Calculated properties

monoclinic KAl(SO4)2 (potassium aluminium sulfate) [C2/m, #12] by HSE06 -> calculated minimum vertical gap between the valence and conduction bands 7.83 eV, crystal density 2.66 g/cm^3, E_compound − E_competing phases -35 meV/atom [measured: KAl(SO4)2 (anhydrous alum, trigonal P321): density = 2.796 g/cm³]
monoclinic La2FeCrO6 [P2_1/c, #14] by r²SCAN -> atomic volume 11.9 Å3/atom
delafossite copper tantalum nitride [R-3m, #166] by r2SCAN+rVV10 -> ΔE_f -0.74 eV atom⁻¹
trigonal Mg3Ni4Bi3 [P3m1, #156] by r²SCAN -> net spin moment 0.00 μB per atom
K2Sr(SO4)2 [R-3m] by r2SCAN+rVV10 -> ΔE_f -2.29 eV atom⁻¹
CdTlAs [Pnma] by r2SCAN+rVV10 -> atomic volume 25.0 Å3/atom
GdU2O5F [Imm2] by r²SCAN -> site magnetic moment (max.) 6.87 μ_B, net magnetization 0.28 T, energy of the lowest non-ferromagnetic order relative to the ferromagnetic state -2 meV per magnetic atom
hexagonal TbCuSn [P6_3mc, #186] by r²SCAN -> bulk elastic modulus 85 GPa
tetragonal OsAl2 [I4/mmm, #139] by r2SCAN+rVV10 -> calculated band gap 0.47 eV
rhombohedral LaCdPO [R-3m, #166] by HSE06 -> atomic volume 20.3 Å3/atom
Y2Fe3Co14 [R-3m] by r²SCAN -> atomic volume 12.8 Å3/atom
cubic KScO2 [Fd-3m, #227] by r²SCAN -> crystal density 3.59 g/cm^3, E_compound − E_competing phases 125 meV/atom, cohesive energy (E_coh) 5.54 eV atom⁻¹ [measured: KScO2 (α-NaFeO2 type, R-3m): density = 3.46 g/cm³ (powder)]